crystal  case  functional  remark  deformation energy of the surface [eV]  ΔE_def of the adsorbate [eV]  adsorbate-slab interaction energy, excluding deformation energies [eV]  non-local van der Waals contribution to the adsorption energy [eV]
hexafluoroacetylacetone (enol) adsorbed on Si(100)-(2×1), with one F on each dimer atom  non-dissociative adsorption, θ = 0.85 nm⁻²  r2SCAN+rVV10  at best metastable, as a reacted form is lower in r2SCAN+rVV10  0.10  0.03  -0.72  -0.39